amorphous InGaZnO4 cooled from the melt at 3 K/ps, O atom (bonded to 1 In, 1 Ga and 1 Zn; to 2 Ga and 1 Zn without the defect; 2.72 Å from the defect) at an O vacancy holding one H (charge +1; as H on metal; the missing O was bonded to 1 In, 1 Ga and 1 Zn; nearest metals In at 1.7 Å, Ga at 2.1 Å, Zn at 2.2 Å, Zn at 2.8 Å and Ga at 3.0 Å) by r2SCAN (remark: not checked against measurements; a learned potential made the glass; without the cell's charged background, about 0.2 eV higher per unit of positive charge; with the core hole its sign may differ) → initial-state ΔBE(O 1s) vs. the O mean in the defect-free film -0.06 eV, ΔE_B(O 1s, initial state) with respect to the same site in the defect-free cell 0.34 eV